Computed values

According to PET-OMAD-S (machine-learned potential), Cd3Hg2STe4 [Imm2] has a lowest zone-center optical phonon frequency (negative if imaginary) of 15.01 cm-1, an orientation-averaged phonon thermal conductivity at 300 K of 0.788 W m-1 K-1 and an isotropic average of the lattice thermal conductivity tensor at 300 K in the absence of isotopic disorder of 0.792 W m-1 K-1.
According to HSE03, B2 cobalt monoaluminide [Pm-3m] ((111) in-plane biaxial strain of +3%) has a lowest zone-center optical phonon frequency (negative if imaginary) of 289.8 cm-1.
According to DFT-PBEsol, MgCuZnCdSe4 [I-4] (at a pressure of 4 GPa) has a lowest zone-center optical phonon frequency (negative if imaginary) of 46.92 cm-1.
According to DFT-PBEsol, MgCdTe2 [P-4m2] (at 1.5 GPa) has a lowest zone-center optical phonon frequency (negative if imaginary) of 37.13 cm-1 and a κL along the c axis at 300 K of 3.304 W m-1 K-1.
According to HISS, InTeS [Cmcm] (at 1.5 GPa) has a lowest zone-center optical phonon frequency (negative if imaginary) of -76.78 cm-1.
At the PET-OMat-S+D3(BJ) (machine-learned potential) level, In2Ga3AsBi4 [R3m] shows a lowest zone-center optical phonon frequency (negative if imaginary) of 15.51 cm-1.
According to PET-OMat-S (machine-learned potential), SrCaNi2Zn intermetallic [Imm2] has a lowest zone-center optical phonon frequency (negative if imaginary) of 78.88 cm-1.
According to DFT-r2SCAN, MgSe [R3m] (-0.8% uniaxial strain along [1-100]) has a lowest zone-center optical phonon frequency (negative if imaginary) of 52.05 cm-1, an orientation-averaged phonon thermal conductivity at 300 K of 20.61 W m-1 K-1, a lattice thermal conductivity κ⊥ (normal to c) at 300 K of 21.15 W m-1 K-1, a κL along the c axis at 300 K of 19.55 W m-1 K-1 and an isotropic average of the lattice thermal conductivity tensor at 300 K in the absence of isotopic disorder of 22.73 W m-1 K-1.